Computed values

[DFT (r2SCAN)] ordered WGe₁.₅Si₀.₅ (space group P4mm, No. 99), arsenic dissolved at low concentration: Ge-site substitutional solution enthalpy of As = 0.31 eV, enthalpy of solution of As substituting for Ge at the solubility limit = 0.47 eV, change in supercell volume on replacing one germanium atom with arsenic = 1.0 Å^3